Crystal  Case  Theory  Shortest bond from adsorbate N to surface Zr [Å]  Shortest bond from adsorbate H to surface Zr [Å]  Shortest bond from adsorbate Si to surface O [Å]  Largest change in Si-H bond length on adsorption [Å]  Largest change in Si-N bond length on adsorption [Å]  Largest change in C-N bond length on adsorption [Å]
SiH3(NMe2) adsorbed on bare monoclinic ZrO2(-111)  undissociated, 0.75 molecules/nm²  r2SCAN+rVV10  2.49  2.07  1.68  0.232  0.153  0.033